Simulation summary

When the initial uptake of bis(cyclopentadienyl)cobalt with no inhibitor on (100) face of Cu2O with 5.6 bridging OH groups per square nanometer, as a model of natively oxidized copper, against amorphous SiO2 with 4.1 OH groups per square nanometer (precursor at 10 Pa) is calculated with transition-state theory on rev-vdW-DF2//r2SCAN+rVV10 (no better than guessing on published processes) (remark: this method missed its lab check on sticking probabilities; first steps on ideal surfaces, not a film's selectivity; one patch of a glass that a learned potential made; the slab has a lower form; this approach missed its lab check on selectivity), the lg of the uptake rate on surface-oxidised Cu relative to that on SiO2, at 150 °C is -1.0, the lg of the uptake rate on surface-oxidised Cu relative to that on SiO2, at 250 °C is -2.7 and the lg of the uptake rate on surface-oxidised Cu relative to that on SiO2, at 350 °C is -3.2.